Within DFT (r2SCAN), near-interface La_Si in SiO2/4H-SiC (polar faces) (4H-SiC(000-1)/SiO2, C face, interface 2, 0.9 Å inside the SiC, site coordination 4 C) (remark: one site in one model; a metastable level in HSE06; includes a wider rearrangement of the stack; not converged with the cell's size; its depth differs with its charge) is found to have an ε(-2/-3) − E_VBM, 4H-SiC of 0.50 eV.
interstitial carbon near the 4H-SiC(0001)/Al2O3 interface (Al2O3/4H-SiC(000-1) C-face interface 2, 4.0 Å into the amorphous Al2O3, neighbours 1 Al, 2 O at q = +2 and 5 Al at q = -4) was studied in hybrid DFT (HSE06) (remark: one site in one model; a metastable level; includes a wider rearrangement of the stack; not converged with the cell's size; its depth differs with its charge; this method missed its lab check), where its ε(-1/-2) − E_VBM, 4H-SiC equals 1.95 eV, its -1/-2 charge-transition level with respect to the 4H-SiC CBM, positive below it equals 1.19 eV, its E(-1/-2) − E_V, with E_V of amorphous Al2O3 equals 4.03 eV and its depth of the (-1/-2) defect level below the conduction band edge of amorphous Al2O3 equals 1.41 eV.